Computed values

| crystal | case | theory | remark | result |
|---|---|---|---|---|
| 2×1 reconstructed (001) surface of 3C-SiC covered with H | reaction SiH3(g) + H* → SiH4(g) (abstraction by a radical) at a surface Si atom, 1.52 nm² supercell | transition-state theory on r²SCAN+rVV10 | this method missed its lab check on barriers; a barrierless path may exist | log10 of the rate of crossing the barrier in s⁻¹ (from the gas at 1 Torr, per free site, 1100 °C) 4.5; log10 of the rate of crossing the barrier in s⁻¹ (from the gas at 1 Torr, per free site, 1350 °C) 4.6 |
| 2×2-reconstructed InN(0001) surface with N adatoms and H coverage | reaction Ga(CH3)3(g) + H* → Ga(CH3)2* + CH4(g) (exchange with a surface group; the molecule's C atom bonds to the surface group's H atom, and the rest of the molecule stays on the surface) at a surface N adatom, 1.30 nm² supercell | transition-state theory on rev-vdW-DF2//r²SCAN+rVV10 | not checked against measurements | log10 of the rate of crossing the barrier in s⁻¹ (from the gas at 1 Torr, per free site, 400 °C) 2.2; log10 of the rate of crossing the barrier in s⁻¹ (from the gas at 1 Torr, per free site, 550 °C) 2.0; log10 of the rate of crossing the barrier in s⁻¹ (from the gas at 1 Torr, per free site, 700 °C) 1.9; log10 of the rate constant of crossing the barrier in s⁻¹ (from an intermediate, 400 °C) 1.4; log10 of the rate constant of crossing the barrier in s⁻¹ (from an intermediate, 550 °C) 3.6; log10 of the rate constant of crossing the barrier in s⁻¹ (from an intermediate, 700 °C) 5.1 |
| Cl-covered Ge(001)-2×1 | reaction GeCl2(g) + Cl* → GeCl3* (insertion in a surface bond) at a surface Ge atom, 2.56 nm² supercell | transition-state theory on HSE06-D3(BJ)//r²SCAN+rVV10 | not checked against measurements | log10 of the rate of crossing the barrier in s⁻¹ (from the gas at 1 Torr, per free site, 300 °C) -0.7; log10 of the rate of crossing the barrier in s⁻¹ (from the gas at 1 Torr, per free site, 400 °C) -0.5; log10 of the rate of crossing the barrier in s⁻¹ (from the gas at 1 Torr, per free site, 500 °C) -0.2; log10 of the rate constant of crossing the barrier in s⁻¹ (from the adsorbed state, 300 °C) 7.0; log10 of the rate constant of crossing the barrier in s⁻¹ (from the adsorbed state, 400 °C) 7.7; log10 of the rate constant of crossing the barrier in s⁻¹ (from the adsorbed state, 500 °C) 8.3 |
| Si₀.₅Ge₀.₅(100)-2×1 with one H saturating the dangling bond of each dimer atom | etch step (*Ge)(*Si)(*SiH)Ge(OH) + H2O(g) → (*Ge)(*SiH)Ge(OH)2 + *SiH (H2O breaking the Ge-Si back bond), Ge site, starting neighbours O 1.81 Å, Si 2.40 Å, Si 2.48 Å, Ge 2.45 Å, the 2.40 Å bond breaks, 1.22 nm² surface cell | transition-state theory on HSE06-D3(BJ)//r²SCAN+rVV10 | r2SCAN+rVV10 missed its lab check on barriers; one random arrangement of the alloy | log10 of the rate of crossing the barrier in s⁻¹ (from the gas at 1 Torr, per free site, 25 °C) -21.4; log10 of the rate of crossing the barrier in s⁻¹ (from the gas at 1 Torr, per free site, 250 °C) -11.5; log10 of the rate of crossing the barrier in s⁻¹ (from the gas at 1 Torr, per free site, 600 °C) -6.1; log10 of the rate constant of crossing the barrier in s⁻¹ (from the adsorbed state, 25 °C) -18.6; log10 of the rate constant of crossing the barrier in s⁻¹ (from the adsorbed state, 250 °C) -5.8; log10 of the rate constant of crossing the barrier in s⁻¹ (from the adsorbed state, 600 °C) 0.9 |
| (101) face of α-cristobalite (SiO₂) bearing 4.9 single silanols (≡Si–OH) per square nanometre | reaction O-SiCl3* + OH → O-SiCl2(OH)* + Cl (ligand's substitution by a radical; following O-H* + SiCl4 → O-SiCl3* + HCl; the grafted Si is bonded to one O of the surface), cell area 1.63 nm² | transition-state theory on HSE06-D3(BJ)//r²SCAN+rVV10 | not checked against measurements; a barrierless path may exist; a lower path may exist | log10 of the rate of crossing the barrier in s⁻¹ (from the gas at 1 Torr, per free site, 100 °C) 1.6; log10 of the rate of crossing the barrier in s⁻¹ (from the gas at 1 Torr, per free site, 200 °C) 1.9; log10 of the rate of crossing the barrier in s⁻¹ (from the gas at 1 Torr, per free site, 300 °C) 2.1; log10 of the rate of crossing the barrier in s⁻¹ (from the gas at 1 Torr, per free site, 400 °C) 2.3 |
| F/H-terminated AlN(101̄0) (one F per surface Al, one H per surface N) | etch step *NH + HCl(g) → Cl (on 1 Al) + *NH-H (HCl splitting its H-Cl bond), cell area 0.93 nm² | transition-state theory on RPBE//r²SCAN+rVV10 | not checked against measurements | log10 of the rate of crossing the barrier in s⁻¹ (from the gas at 1 Torr, per free site, 25 °C) -40.3; log10 of the rate of crossing the barrier in s⁻¹ (from the gas at 1 Torr, per free site, 250 °C) -22.2; log10 of the rate of crossing the barrier in s⁻¹ (from the gas at 1 Torr, per free site, 600 °C) -12.4 |
| Si(100) (clean, p(2×2), buckled dimers) | etch step CF3I(g) → CF3 (on 1 Si) + I (on 1 Si) (CF3I breaking its C-I bond), cell area 1.18 nm² | transition-state theory on rev-vdW-DF2//r²SCAN+rVV10 | not checked against measurements | log10 of the rate of crossing the barrier in s⁻¹ (from the gas at 1 Torr, per free site, 600 °C) 3.8; log10 of the rate constant of crossing the barrier in s⁻¹ (from the adsorbed state, 25 °C) 6.5; log10 of the rate constant of crossing the barrier in s⁻¹ (from the adsorbed state, 250 °C) 9.3; log10 of the rate constant of crossing the barrier in s⁻¹ (from the adsorbed state, 600 °C) 10.9 |
| Cl-covered Ge(001)-2×1 | reaction Ge2H6(g) + Cl* → GeH3* + GeH3Cl(g) (exchange with a surface group; the two bonds swap partners) at a surface Sn atom next to Ge, 2.56 nm² supercell | transition-state theory on HSE06-D3(BJ)//r²SCAN+rVV10 | not checked against measurements; other bonds change too | log10 of the rate of crossing the barrier in s⁻¹ (from the gas at 1 Torr, per free site, 300 °C) -9.1; log10 of the rate of crossing the barrier in s⁻¹ (from the gas at 1 Torr, per free site, 400 °C) -7.3; log10 of the rate of crossing the barrier in s⁻¹ (from the gas at 1 Torr, per free site, 500 °C) -5.9; log10 of the rate constant of crossing the barrier in s⁻¹ (from the adsorbed state, 300 °C) -0.7; log10 of the rate constant of crossing the barrier in s⁻¹ (from the adsorbed state, 400 °C) 1.5; log10 of the rate constant of crossing the barrier in s⁻¹ (from the adsorbed state, 500 °C) 3.2 |
| H-covered (0001) surface of GaN | reaction GeH4(g) + H* → GeH3* + H2(g) (exchange with a surface group; the molecule's H atom bonds to the surface group's H atom, and the rest of the molecule stays on the surface) at a surface Ga atom, 3/4 ML H, 1.05 nm² supercell | transition-state theory on ωB97M-V//r²SCAN+rVV10 | not checked against measurements | log10 of the rate of crossing the barrier in s⁻¹ (from the gas at 1 Torr, per free site, 700 °C) -0.4; log10 of the rate of crossing the barrier in s⁻¹ (from the gas at 1 Torr, per free site, 900 °C) 0.3; log10 of the rate of crossing the barrier in s⁻¹ (from the gas at 1 Torr, per free site, 1100 °C) 0.8; log10 of the rate constant of crossing the barrier in s⁻¹ (from the adsorbed state, 700 °C) 5.2 |
| (101̄0) surface of β-Si₃N₄ terminated by NH₂ (4.5 nm⁻²) and NH (4.5 nm⁻²) | etch step (*N)2Si(OH)2 + H2O(g) → (*N)Si(OH)3 + *NH (H2O breaking the Si-N back bond; once the site has reacted with 1 H2O), cell area 1.32 nm² | transition-state theory on HSE06-D3(BJ)//r²SCAN+rVV10 | r2SCAN+rVV10 missed its lab check on barriers; a lower path may exist | log10 of the rate of crossing the barrier in s⁻¹ (from the gas at 1 Torr, per free site, 25 °C) -28.1; log10 of the rate of crossing the barrier in s⁻¹ (from the gas at 1 Torr, per free site, 250 °C) -15.2; log10 of the rate of crossing the barrier in s⁻¹ (from the gas at 1 Torr, per free site, 600 °C) -8.3; log10 of the rate constant of crossing the barrier in s⁻¹ (from the adsorbed state, 25 °C) -27.5; log10 of the rate constant of crossing the barrier in s⁻¹ (from the adsorbed state, 250 °C) -10.6; log10 of the rate constant of crossing the barrier in s⁻¹ (from the adsorbed state, 600 °C) -1.7 |
| diamond(111):H at one monolayer, one H bonded to each outermost C atom | etch step (*C)3CH + CH3(g) → (*C)3C• + CH4(g) (CH3• taking H), cell area 0.88 nm² | transition-state theory on RPBE//r²SCAN+rVV10 | r2SCAN+rVV10 missed its lab check on barriers; semilocal DFT tends to lower or remove radicals' barriers | log10 of the rate of crossing the barrier in s⁻¹ (from the gas at 1 Torr, per free site, 25 °C) -3.8; log10 of the rate of crossing the barrier in s⁻¹ (from the gas at 1 Torr, per free site, 250 °C) -0.5; log10 of the rate of crossing the barrier in s⁻¹ (from the gas at 1 Torr, per free site, 600 °C) 1.4 |
| H-terminated GaP(001)-(2×2) | reaction Si2H6(g) + H* → SiH3* + SiH4(g) (exchange with a surface group; the molecule's Si atom bonds to the surface group's H atom, and the rest of the molecule stays on the surface) at a surface P atom, one H atom on each surface dimer, 1.18 nm² cell | transition-state theory on rev-vdW-DF2//r²SCAN+rVV10 | not checked against measurements | log10 of the rate of crossing the barrier in s⁻¹ (from the gas at 1 Torr, per free site, 400 °C) -6.2; log10 of the rate of crossing the barrier in s⁻¹ (from the gas at 1 Torr, per free site, 550 °C) -4.5; log10 of the rate of crossing the barrier in s⁻¹ (from the gas at 1 Torr, per free site, 700 °C) -3.2; log10 of the rate constant of crossing the barrier in s⁻¹ (from the adsorbed state, 400 °C) 1.0; log10 of the rate constant of crossing the barrier in s⁻¹ (from the adsorbed state, 550 °C) 3.2; log10 of the rate constant of crossing the barrier in s⁻¹ (from the adsorbed state, 700 °C) 4.7 |
| SnF4(001) | ligand transfer F* + GeCl4 → Cl* + GeFCl3, which hands Cl to a top Sn atom (originally bonded to 6 F), 1.65 nm² cell | transition-state theory on HSE06-D3(BJ)//r²SCAN+rVV10 | r2SCAN+rVV10 missed its lab check on barriers | log10 of the rate of crossing the barrier in s⁻¹ (from the gas at 1 Torr, per free site, 150 °C) -8.4; log10 of the rate of crossing the barrier in s⁻¹ (from the gas at 1 Torr, per free site, 250 °C) -6.7; log10 of the rate of crossing the barrier in s⁻¹ (from the gas at 1 Torr, per free site, 350 °C) -5.6; log10 of the rate constant of crossing the barrier in s⁻¹ (from the adsorbed state, 150 °C) -0.5; log10 of the rate constant of crossing the barrier in s⁻¹ (from the adsorbed state, 250 °C) 1.8; log10 of the rate constant of crossing the barrier in s⁻¹ (from the adsorbed state, 350 °C) 3.4 |
| ZrF₄(1̄11) in the β phase | ligand transfer F* + SOCl2 → Cl* + SOFCl, which hands Cl to a top Zr atom (originally bonded to 6 F), 1.80 nm² supercell | transition-state theory on ωB97M-V//r²SCAN+rVV10 | r2SCAN+rVV10 missed its lab check on barriers; the barrier may be largely the molecule's release from another site | log10 of the rate of crossing the barrier in s⁻¹ (from the gas at 1 Torr, per free site, 150 °C) -9.5; log10 of the rate of crossing the barrier in s⁻¹ (from the gas at 1 Torr, per free site, 250 °C) -7.7; log10 of the rate of crossing the barrier in s⁻¹ (from the gas at 1 Torr, per free site, 350 °C) -6.4; log10 of the rate constant of crossing the barrier in s⁻¹ (from the adsorbed state, 150 °C) -6.3; log10 of the rate constant of crossing the barrier in s⁻¹ (from the adsorbed state, 250 °C) -2.8; log10 of the rate constant of crossing the barrier in s⁻¹ (from the adsorbed state, 350 °C) -0.4 |
| adsorbate-free GaAs(110) | reaction AsH3(g) → AsH2* + H* (dissociative adsorption; AsH2 goes to the Al atom and H to the As atom) at two bonded surface atoms (bare Al and bare As), 1.35 nm² supercell | transition-state theory on r²SCAN+rVV10 | this method missed its lab check on barriers; a higher saddle may lie on the way | log10 of the rate of crossing the barrier in s⁻¹ (from the gas at 1 Torr, per free site, 400 °C) 0.5; log10 of the rate of crossing the barrier in s⁻¹ (from the gas at 1 Torr, per free site, 550 °C) 1.0; log10 of the rate of crossing the barrier in s⁻¹ (from the gas at 1 Torr, per free site, 700 °C) 1.3; log10 of the rate constant of crossing the barrier in s⁻¹ (from the adsorbed state, 400 °C) 5.2; log10 of the rate constant of crossing the barrier in s⁻¹ (from the adsorbed state, 550 °C) 6.6; log10 of the rate constant of crossing the barrier in s⁻¹ (from the adsorbed state, 700 °C) 7.6 |
| (0001) surface of LaF₃ | ligand transfer F* + Ga(CH3)3 → CH3* + GaF(CH3)2, which hands CH3 to a top La atom (originally bonded to 9 F), 1.33 nm² supercell | transition-state theory on RPBE//r²SCAN+rVV10 | r2SCAN+rVV10 missed its lab check on barriers; a higher saddle may lie on the way; a lower path may exist | log10 of the rate of crossing the barrier in s⁻¹ (from the gas at 1 Torr, per free site, 150 °C) -23.9; log10 of the rate of crossing the barrier in s⁻¹ (from the gas at 1 Torr, per free site, 250 °C) -19.5; log10 of the rate of crossing the barrier in s⁻¹ (from the gas at 1 Torr, per free site, 350 °C) -16.5 |